Computed values

At the r²SCAN level, monoclinic Hf₃ZrGaSi (space group C2) shows a volume of 19.3 Å³ per atom.

At the GGA-PBEsol level, a neutral Sn self-interstitial (Snᵢ) in tetragonal Ca₂MgPt₄Sn₃ (space group P4̄m2) (periodic cell with 30 atoms) shows a largest shift of a host atom of 1.912 Å.

According to optPBE-vdW, a (101̄0)-oriented hexagonal ZrAgAl surface (space group P6̄2m) (5.9 Å thick layer) (remark: doubtful: it includes the strain energy of another functional's geometry) has a surface energy of 1.79 J/m².

At the HSE level, a neutral Na antisite on the Te site (Na_Te) in rhombohedral NaZr₂AsTe₂ (space group R3̄m) (24-atom cell, chemical potentials of the pure elements) (remark: doubtful: it includes the strain energy of another functional's geometry) shows a defect formation energy of 2.96 eV.

At the r²SCAN level, a (100)-oriented monoclinic CdHgZnS₃ surface (space group P2₁) (18.1 Å thick layer) shows an ionization potential of 6.06 eV.

According to MACE-MPA-0 (machine-learned potential), a (100)-oriented tetragonal MgHf₂Ni₂ surface (space group P4/mbm) (7.2 Å thick layer) has a surface energy of 1.63 J/m².

At the GGA-PBEsol level, the (11-20) surface of GaAl3As2Sb2 (space group P3m1) (6.3 Å film) shows an ionization potential of 5.09 eV.

According to BEEF-vdW, RhAgAuZn3 (space group I4/mmm) has a volume of 15.8 Å³ per atom.

According to MS-PBEl, rhombohedral Ag₂Cu₃ (space group R3̄m) (remark: doubtful: it includes the strain energy of another functional's geometry) has an energy of formation of 0.11 eV per atom.

At the PET-OMat-S (machine-learned potential) level, tetragonal Fe₃B₂ (space group P4/mbm) shows an elastic constant C44 of 167.7 GPa, a Poisson's ratio (Hill average) of 0.277, a longitudinal speed of sound in a polycrystal of 7.174 km/s, a transverse speed of sound in a polycrystal of 3.984 km/s and an elastic Debye temperature of 643.3 K.

At the GGA-PBEsol level, a neutral Sb-on-Ti antisite in Hf3Ti2Sb3 (space group P63/mcm) (32-atom cell, from the pure elements) shows a defect formation energy of 3.19 eV.

At the DD-RSH-CAM level, Cl substituting for O (next to 1 W) in Ba2WMoO8 (space group I-4) (1 in 16) (remark: doubtful) shows a calculated widest gap near the Fermi level of 3.474 eV.

At the r²SCAN level, Nb substituting for Ti (Nb_Ti) in hexagonal TiCu₂ (space group P6/mmm) (site fraction 1/9) shows a substitution energy of 0.15 eV.

According to GGA-PBEsol, V substituting for Ti (12-fold site) in TiW (space group R3) (1 in 16) has a density of states within about 0.4 eV of the Fermi level of 1.099 states/eV per atom.

At the HSE06+D3(BJ) level, a sheet of Nb3VTe8 (space group R-3m) (1 layer) (remark: not the ground state) shows a density of states within about 0.2 eV of the Fermi level of 0.212 states/eV per atom, a spin polarisation near the Fermi level of -5.42 % and a largest spin moment on one atom of 2.397 μB.

According to rev-vdW-DF2, triclinic Zn₅HgSe₆ (space group P1) has a mean distance from Zn to its 2 nearest neighbours of 2.485 Å.

According to HSEsol, a neutral Al antisite on the Ga site (Al_Ga) in orthorhombic Ga₂Al₂N₃P (space group Cmm2) (periodic cell with 32 atoms) has a calculated widest gap near the Fermi level of 0.779 eV and a calculated gap between filled and empty levels of 0.779 eV.

According to HSE, orthorhombic CaZnSe₂ (space group Cmmm) (remark: doubtful) has a hole mass (harmonic mean over directions) of 1.546 m_e.

According to LDA, the (100) surface of CdZn4Se4Te (space group Imm2) (8.2 Å film) (remark: doubtful: it includes the strain energy of another functional's geometry) has a surface energy of 0.43 J/m².

At the r²SCAN level, a (100)-oriented orthorhombic Ba₂PbF₆ surface (space group Immm) (8.6 Å thick layer) shows a surface energy of 0.43 J/m².

At the MEAM (force field) level, rhombohedral Fe₆Mn₂Co (space group R3̄) shows a shear modulus (Hill average) of 77.37 GPa, a Young's modulus (Hill average) of 200.6 GPa, a highest zone-centre vibration of the computed cell of 285.4 cm⁻¹, an energy of mixing from Fe2Co and Fe2Mn in the P-3m1 structure of -18.94 meV/atom, a Poisson's ratio (Hill average) of 0.296 and a longitudinal speed of sound in a polycrystal of 5.816 km/s.

At the GGA-PBEsol level, a (101̄1)-oriented rhombohedral Co₂Cu₂Al surface (space group R3̄m) (8.8 Å thick layer) (remark: doubtful) shows a net moment of 0.20 μB per atom.

At the TASK level, monoclinic In₃SnBi (space group C2/m) (remark: doubtful) shows a density of states within about 0.2 eV of the Fermi level of 0.399 states/eV per atom.

According to r²SCAN, monoclinic MoInO₄ (space group P2₁/c) has a net moment of 0.17 μB per atom.